r2SCAN on HSE06 geometries run on 4H-carborundum, vanadium substituting for Si paired with a C monovacancy, 4H polytype, charge 0, spin 1/2, on the hexagonal site of C and the hexagonal site of Si, about Cs symmetry, nucleus: V with 3 C at 2.05 Å, part of the defect and with the most spin finished: integrated spin magnetization in the atom's Voronoi volume = 1.110 electrons
PBEsol on HSE06 geometries run on ferroelectric orthorhombic hafnium dioxide, Si substituting for Hf paired with Si substituting for Hf, charge +1, spin 1/2, about C1 symmetry, nucleus: Hf with 7 O at 2.04 to 2.32 Å, 2.32 Å from the atom with the most spin (remark: a lower, rearranged state exists; the electron may be partly the host's own) finished: integrated spin magnetization in the atom's Voronoi volume = -0.004 electrons
r2SCAN on HSE06 geometries run on monoclinic ZrO2 (P21/c), Al on Zr's site next to Ta on Zr's site, charge -1, spin 1/2, about C1 symmetry, nucleus: Zr with 7 O at 2.06 to 2.34 Å, 3.24 Å from the atom with the most spin finished: integrated spin magnetization in the atom's Voronoi volume = 0.084 electrons